First-principles data

Formula & Symmetry & Case & Method & Result \\
\hline
SnCu$_{3}$(0001) surface & P6$_{3}$/mmc & 4.3 Å film & BLYP & E$_{surf}$ 0.75 J m⁻² \\
cubic palladium diselenide & - & sulfur dopant on a selenium site (S$_{\mathrm{Se}}$), 1 in 16 & DFT (r2SCAN) & substitution energy 0.11 eV \\